Simulation summary

HSE06 run on O vacancy complexed with added sulfur near the interface of a Si₄O₅N₂ film with its Si(001) substrate, a-Si₄O₅N₂ side of interface 1, d = 0.3 Å (remark: one site in one model; not checked against measurements) finished: binding energy (positive if bound) relative to a free S atom (charge 0 before and after) = 3.83 eV, binding energy (positive if bound) relative to a free S atom (Fermi level at the VBM of Si) = 3.83 eV, binding energy (positive if bound) relative to a free S atom (Fermi level at mid-gap of Si) = 3.83 eV, binding energy (positive if bound) relative to a free S atom (Fermi level at the CBM of Si) = 3.83 eV
r2SCAN run on B4 ZnO, Si–N defect pair (Si_Zn–N_O), charge +1, Cs symmetry, local vibrational mode: the 5th highest of 10 (remark: its lab check passed, but had no case like this; may lie within the host's longitudinal optical band) finished: isotope shift of the harmonic wavenumber (³⁰Si in place of ²⁸Si at the defect's Si) = -0.5 cm-1
binary-encounter-Bethe (BEB) theory on G0W0 levels//ωB97X-D3(BJ) run on gaseous TeMe(SiH3), name: methyl(silyl)tellurium (remark: this method missed its lab check) finished: peak total electron-impact ionization cross section = 13.9 Å²
r2SCAN run on amorphous indium gallium oxide with an atomic In:Ga ratio of 1:2, O atom (bonded to 4 In; 2.97 Å from the defect) at interstitial H (charge -1; as a hydroxyl; nearest metals In at 2.5 Å, In at 2.5 Å, Ga at 2.5 Å, Ga at 2.6 Å and In at 2.6 Å) (remark: such values missed their lab check; a learned potential made the glass; metals trap two of the electrons, and in HSE06 such forms are almost never as stable as charge +1) finished: quadrupole coupling C_Q of ¹⁷O = -2.98 MHz, field-gradient asymmetry η = 0.76
RPBE on rescaled rev-vdW-DF2 geometries run on Si penetration into Rh(110), 1.6 Si/nm², surface → subsurface (2.15–4.3 Å), most stable sites (remark: not checked against measurements; a whole plane shifted sideways, so it may depend on the slab's size; the saddle leads to a state with a displaced host atom) finished: overall barrier (without zero-point energy) = 3.52 eV
r²SCAN + a Boltzmann size-effect model run on LuCu2 [Imma], (101) top surface, current along [11-1], single crystal with fully diffuse surfaces (remark: not checked against measurements; its bulk resistivity comes from a calculation that missed its lab check) finished: thin-film resistivity at 295 K (5 nm thick) = 35.2 μΩ cm, thin-film resistivity at 295 K (10 nm thick) = 28.7 μΩ cm, thin-film resistivity at 295 K (20 nm thick) = 25.4 μΩ cm
TASK run on Si vacancy near the interface of nitrided SiO2 on Si0.75Ge0.25(110) strained to Si, 8.5 Å deep in Si₀.₇₅Ge₀.₂₅ from interface 1, site coordinated by 3 Ge and 1 Si (remark: one site in one model; one charge is only metastable; the same calculation in HSE06 missed its lab check) finished: transition level above valence band of Si0.75Ge0.25 (+2/+1) = -0.49 eV, transition level above valence band of Si0.75Ge0.25 (+1/0) = -0.28 eV, transition level above valence band of Si0.75Ge0.25 (-2/-3) = 1.04 eV
ωB97M-V//ωB97X-D3(BJ) run on homogeneous gas reaction In(CH₃)₃ + F → In(CH₂)(CH₃)₂ + HF (abstraction by F) finished: reaction enthalpy at 298 K = -141.7 kJ/mol, Gibbs energy of reaction at 100 °C and 1 bar = -149.8 kJ/mol, Gibbs energy of reaction at 200 °C and 1 bar = -152.6 kJ/mol, Gibbs energy of reaction at 300 °C and 1 bar = -155.5 kJ/mol, Gibbs energy of reaction at 400 °C and 1 bar = -158.4 kJ/mol
ωB97X-D3(BJ) run on the reactant complex of the gas-phase ligand exchange Rh(acac)(cod) + AlCl3 → Rh(cod)Cl + Al(acac)Cl2, singlet; acac: acetylacetonate, cod: 1,5-cyclooctadiene finished: Rh-O distance (bond that the reaction breaks) = 2.11 Å, Rh-O Mayer bond order (bond that the reaction breaks) = 0.45, Al-Cl distance (bond that the reaction breaks) = 2.13 Å, Al-Cl Mayer bond order (bond that the reaction breaks) = 1.02, Rh-Cl distance (bond that the reaction forms) = 3.01 Å, Rh-Cl Mayer bond order (bond that the reaction forms) = 0.17
r²SCAN ΔSCF on r²SCAN+rVV10 geometries run on a-SiO₂ functionalized with OH at 4.1 groups/nm², C atom (in C6H16N2Zr; bonded to 3 H and N; one of 2 alike) of the adsorbed product of the step O-H* + O-Zr(NEtMe)3* → (O)2Zr(NEtMe)2* + HNEtMe (earlier: Zr(NEtMe)4 binds at O-H and loses NEtMe as HNEtMe), areal coverage of 0.69 per square nanometer (remark: not checked against measurements; one small patch, and a learned potential made the glass; the surface is metastable, as it has a lower form; the product may have lower forms) finished: core-level C 1s binding-energy shift (relative to C bonded to 3 H and N in gaseous Zr(NEtMe)4, a mean over 4 such atoms) = 0.03 eV, initial-state part of the C 1s shift (relative to C bonded to 3 H and N in gaseous Zr(NEtMe)4, a mean over 4 such atoms) = 0.55 eV, final-state (screening) part of the C 1s shift (relative to C bonded to 3 H and N in gaseous Zr(NEtMe)4, a mean over 4 such atoms) = -0.52 eV
r²SCAN on r²SCAN+rVV10 geometries run on a free-standing (001) film of 6 cation layers cut from monoclinic (P21/c) Hf0.5Zr0.5O2, Hf and Zr in alternate planes, 2×1 cell, bare, doped with 1 Ba for Hf and 1 O vacancy per 53 Å² cell, dopants in the second cation layer at the face with the lower vacuum level before doping (remark: the same calculation in r2SCAN+rVV10 missed its lab check) finished: segregation energy from the film's middle (negative if favorable) = -1.037 eV per Ba
r2SCAN run on amorphous In-Zn oxide (In:Zn = 2:1), O atom (bonded to 1 In and 3 Zn; 2.56 Å from the defect) at interstitial H (charge -1; as H on metal; nearest metals Zn at 2.0 Å, In at 2.0 Å, Zn at 2.0 Å, Zn at 2.3 Å and Zn at 3.1 Å) (remark: such values missed their lab check; a learned potential made the glass; it may ionize in a larger cell; usually not the lowest form at this charge) finished: quadrupole coupling C_Q of ¹⁷O = 1.65 MHz, field-gradient asymmetry η = 0.69
HSE06 on r²SCAN geometries run on amorphous In-Ga-Zn oxide (In:Ga:Zn = 1:2:1), O atom (bonded to 1 In, 1 Ga and 1 Zn; 3.16 Å from the defect) at interstitial H (charge +1; as a hydroxyl; nearest metals Zn at 2.2 Å, Zn at 2.6 Å, Ga at 2.7 Å, Ga at 2.8 Å and In at 2.9 Å) (remark: such values missed their lab check; a learned potential made the glass) finished: quadrupole coupling C_Q of ¹⁷O = 4.55 MHz
a mean-field microkinetic model on r²SCAN+rVV10//rev-vdW-DF2 (worse than guessing on published processes) run on ZrSi₂ by thermal ALD from Zr(N(CH₃)₂)4 (first pulse) and Si₃H₈ (second pulse) on the Si-terminated ZrSi₂(021) surface (axes c < a < b), doses: 10 Pa for 2 s then 100 Pa for 10 s, with 5 s purges (remark: this model missed its lab check; growth from the precursor alone may be false; the model has no sink for the precursor's carbon, so any that stays limits growth; unlimited, CVD-like growth from an endless supply of gas, with solid C favoured; not yet steady) finished: net Si growth per cycle (300 °C) = 2.6 atoms/nm², net Zr growth per cycle (300 °C) = 1.3 atoms/nm²
ωB97M-V//r²SCAN+rVV10 run on otherwise clean InP(110), reaction AsH2* + H* → AsH* + H2(g) (elimination from an adsorbed fragment; the group's H leaves with the other site's H, and its As atom bonds to that site) at two bonded surface atoms (In-AsH2 and P-H), 1.47 nm² cell (remark: not checked against measurements; the surface rearranged as it relaxed) finished: reaction energy (to the separated products) = 1.11 eV, reaction energy (to the adsorbed products, before desorption) = 1.06 eV, desorption energy of the gaseous product = 0.05 eV
HSE06 run on Ge-I, Sb-vacancy complex (V_Ge–Sb_Ge), energetically preferred configuration in each charge state (remark: the spin is unsure) finished: transition level above the valence band top at a hydrostatic volume change of -1.5% (0/-1) = 0.185 eV, transition level above the valence band top at a hydrostatic volume change of +1.5% (0/-1) = 0.179 eV, transition level above the valence band top at -2% biaxial strain in the (001) plane in the most favourable orientation (0/-1) = 0.228 eV, transition level above the valence band top at +2% biaxial strain in the (001) plane in the most favourable orientation (0/-1) = 0.057 eV, transition level above the valence band top at -1% strain under uniaxial stress along [110] in the most favourable orientation (0/-1) = 0.201 eV, transition level above the valence band top at +1% strain under uniaxial stress along [110] in the most favourable orientation (0/-1) = 0.147 eV
HSE06 on r²SCAN+rVV10 geometries run on layered hexagonal (held flat) AlN with In on 16.7% of the cation sites and Gd on 16.7% of the cation sites, stress-free, one quasi-random Al32In8Gd8N48 cell (remark: this method missed its lab check; 4f levels left out) finished: calculated band gap (counting any defect levels) = 2.6 eV
r²SCAN+rVV10 run on a free-standing (011) film of 8 cation layers cut from polar orthorhombic (Pca21) HfO2, polar axis c, with 3 HCl taken up on each face per 37 Å² cell (remark: not checked against measurements; it may have no barrier to the lower form; only metastable) finished: mean Bader charge of H2O bound to no cations (at the polarization's positive face) = 0.05 e
r2SCAN run on interstitial chlorine in low-density amorphous InGaZnO₄ (5.24 g/cm³), where the charge -1 state is a chloride ion with Cl bound to one Zn at 2.39 Å and one In at 2.79 Å, Fermi energy at the conduction band edge, relative to half a Cl₂ molecule (remark: a learned potential made the glass; not checked against measurements; one site in one model) finished: formation energy (charge -1) = -1.68 eV
r²SCAN+rVV10 run on polar o-HfO₂ co-doped on the cation sublattice with Mg (6.25%) and Mo (6.25%), fully relaxed, one Hf₂₈Mg₂Mo₂O₆₄ SQS, lowest unconstrained polarization switching pathway found for 32 f.u. (remark: not checked against measurements; the saddle is unconfirmed) finished: switching barrier = 42.1 meV per formula unit
binary-encounter-Bethe (BEB) theory on G0W0 levels//ωB97X-D3(BJ) run on gaseous Zn(Me-amd), name: (N,N'-dimethylacetamidinato)zinc (remark: this method missed its lab check) finished: peak total electron-impact ionization cross section = 18.6 Å²
LAK ΔSCF on r²SCAN geometries run on amorphous In-Ga-Zn oxide (In:Ga:Zn = 4:1:1), nearest metal to an H on metal at an O vacancy holding one H (charge +1) (remark: not checked against measurements; a learned potential made the glass; some sites include a lasting rearrangement of the glass) finished: scatter (1σ) of the core-level In 3d binding-energy shift (over 14 sites where that is In) = 0.17 eV
PBEsol run on Mo3Si [Pm-3n], randomly placed interstitial O atoms, 6.2 per 100 lattice sites (remark: the interstitials may not be on their most stable site; not fully relaxed) finished: density of states at the Fermi level = 0.50 states/(eV atom)
HSE06 run on 4H-SiC [P63mc], B on C's site next to P on C's site, 4H polytype, charge +1, spin 1/2, on the quasi-cubic site of C and the quasi-cubic site of C, about C1 symmetry, nucleus: C with 4 Si at 1.85 to 1.90 Å, 3.1 Å from the atom with the most spin finished: isotropic ¹³C hyperfine coupling a = 5.61 MHz, axial ¹³C hyperfine coupling b (A∥ = a + 2b) = 4.05 MHz, net spin on the atom (in its Voronoi cell) = 0.035 electrons, net s spin on the atom (in its PAW sphere) = 0.001 electrons, net p spin on the atom (in its PAW sphere) = 0.022 electrons
r²SCAN-D4/SMD//B3LYP-D4 run on aqueous-phase acidic hydrolysis of the silicon–nitrogen bond by H₃O⁺ in silicon nitride modeled as the Si(NH₂)₂(OH)-NH₂ cluster, 3 additional explicit water molecules, 1 M etchant, associative mechanism (remark: this method missed its lab check; in ωB97M-V/SMD it lies below a neighboring minimum, so is no barrier from that side) finished: Gibbs energy of the second transition state relative to the separated reactants (H transfer, 25 °C) = -22.8 kJ/mol, Gibbs energy of the third transition state relative to the separated reactants (2 H transfers, 25 °C) = -23.9 kJ/mol
PBEsol run on hydroxyl-terminated MgO(111) (bridging OH, 13.1 nm⁻²), band of the umbrella of CH3 bonded to N (6 modes per cell) at the reacting site after the step O-H* + Hf(NMe2)4 → O-Hf(NMe2)3* + HNMe2, simulation cell of 0.9 nm² (remark: not checked against measurements; the product may have lower forms) finished: infrared intensity (per cell, field normal to the surface) = 0.9 km/mol
r2SCAN run on amorphous In-Ga oxide (In:Ga = 3:1), In atom (bonded to 6 O; 2.80 Å from the defect) at interstitial H (charge +1; as a hydroxyl; nearest metals Ga at 2.4 Å, In at 2.6 Å, In at 2.7 Å, In at 2.8 Å and In at 3.1 Å) (remark: not checked against measurements; a learned potential made the glass; without the cell's charged background, about 0.2 eV higher per unit of positive charge; with the core hole its sign may differ) finished: initial-state In 1s binding-energy shift (relative to its element's mean in the defect-free film) = -0.14 eV, initial-state In 1s binding-energy shift (relative to the same atom without the defect) = 0.03 eV
r2SCAN run on amorphous In-Ga-Zn oxide (In:Ga:Zn = 1:4:1), O atom (bonded to 3 Ga; 2.27 Å from the defect) at interstitial H (charge +1; as a hydroxyl; nearest metals Ga at 2.4 Å, Ga at 2.4 Å, Ga at 2.8 Å, Zn at 3.0 Å and Ga at 3.1 Å) (remark: such values missed their lab check; a learned potential made the glass) finished: quadrupole coupling C_Q of ¹⁷O = 5.00 MHz, field-gradient asymmetry η = 0.63
r2SCAN run on GaP (F-43m) with Zn on 1.56% of the Ga sites (3.9×10²⁰ cm⁻³), periodic array of neutral dopants, at the undoped r2SCAN lattice (remark: not checked against measurements) finished: mean linear lattice strain if the cell were freed = -0.019 %, linear lattice strain per dopant density = -0.48 Å³, calculated change in the band gap from the dopants' lattice strain alone = -0.001 eV
r2SCAN run on Ta [P4₂/mnm, #136], interstitial Mn (Mnᵢ) diffusion (remark: not checked against measurements; activation energies built on it missed their lab check) finished: migration barrier (along [001]) = 1.40 eV, migration barrier (in all three dimensions) = 1.46 eV
r²SCAN+rVV10//rev-vdW-DF2 run on elementary step Ir(CH₂CHCH₂)₃* → Ir(CH₂CHCH₂)₂(CH₂CCH₂)* + H* on CH₃C-covered Ir(111) with 5.0 preadsorbed CH₃C per nm², A = 1.61 nm² (remark: the same calculation in rev-vdW-DF2 missed its lab check on clean surfaces' barriers; the barrier may be too low, as DFT didn't follow the whole path; it binds differently on the clean surface; the clean surface's cell may differ in width) finished: energy of the transition state less that on the clean surface, both relative to the gas = 0.75 eV
r²SCAN-D4/SMD//B3LYP-D4 run on the aqueous cleavage of the In-As bond of In(OH)2(H2O)-AsH2 (a cluster model of InAs) by OH⁻, 2 further explicit waters, etchant at 1 mol/L, hydrolysis (remark: this method missed its lab check; includes the metal's uptake of water; the metal may hold too few waters) finished: Gibbs energy of the reactant complex relative to the separated reactants (25 °C) = -49.1 kJ/mol, Gibbs energy of the intermediate relative to the separated reactants (with the bond broken and no new group other than water on the metal, 25 °C) = 48.3 kJ/mol, Gibbs energy of the second transition state relative to the separated reactants (H transfer, 25 °C) = 51.1 kJ/mol, Gibbs energy of the product complex relative to the separated reactants (25 °C) = 3.2 kJ/mol